Calculated properties

Calculations on La$_{2}$H$_{4}$BrCl in P2/m with r2SCAN+D3(BJ) yield an enthalpy of formation of -1.42 eV per atom.
Calculations on Ba$_{8}$Pt$_{3}$Pd$_{2}$ in C2/m with PET-OMAD-S (machine-learned potential) yield an enthalpy of formation of -0.48 eV per atom.